- Sc5Ir4In [P4/mmm]: r2SCAN 450 nm reflectance 38 %, 550 nm reflectance 48 %, 633 nm reflectance 57 %, 650 nm reflectance 59 %